Rb6Pb2EuTe6 [R-3]
functional: DFT (PBE)
ΔEf: -0.93 eV atom⁻¹

Al3Fe2Th [Cmmm]
functional: r2SCAN meta-GGA
maximum atomic magnetic moment μ_max: 2.43 μ_B
μ_0M_s: 0.00 T
absolute value of the spin polarization at EF: 0.0 %
energy gain of the FM state over the most stable alternative spin configuration: -19 meV per magnetic atom

Co5HPd4 [I4/mmm]
functional: r2SCAN meta-GGA
ρ_calc: 10.07 g/cc
energy relative to the most stable decomposition products: 87 meV per atom
cohesive energy: 4.18 eV atom⁻¹
density of states at the Fermi level: 0.53 per eV per atom

FeMn2NiSb2 [P-4m2]
functional: r2SCAN meta-GGA
ΔEf: -0.18 eV atom⁻¹

BBe2Ni [Fm-3m]
functional: DFT (PBE)
calculated band gap: 0.00 eV

UO2 [Immm]
functional: r2SCAN meta-GGA
ΔEf: -3.67 eV atom⁻¹
experimental value: UO2 (Fm-3m): formation enthalpy = -1085.2 kJ/mol (298 K)

AgHO3Te [P2_1]
functional: r2SCANh
calculated band gap: 3.47 eV

CuHgMgSc [P4/nmm], nonmagnetic calculation
functional: r2SCAN meta-GGA
calculated band gap: 0.00 eV

InPt4Sm [F-43m]
functional: r2SCAN meta-GGA
volume per atom: 18.5 Å^3/atom

ReI2Cl2 [Fdd2]
functional: r2SCAN+rVV10
volume per atom: 29.6 Å^3/atom

Li3NbS4 [I-42m]
functional: r2SCAN meta-GGA
ΔEf: -1.33 eV atom⁻¹

B4Lu2MgO10 [P2_1/c]
functional: GW (G₀W₀@r2SCAN)
calculated band gap: 8.28 eV